Computed values

Task: estimate the PBEsol result for the P interstitial in B3 aluminum arsenide (q = -1) (remark: from a small supercell, whose images affect the defect strongly).
Answer: d_NN(P–Al) 2.27 angstrom, k_stretch(P–Al) for the nearest Al 9.3 eV/Å², d_NN(P–As) 2.37 angstrom, k_stretch(P–As) for the nearest As 7.9 eV/Å², phosphorus–aluminum separation for the 2nd to 3rd closest neighbouring aluminum atoms 2.42 angstrom and P–Al stretching force constant for the 2nd to 3rd nearest Al atoms 4.4 eV/Å²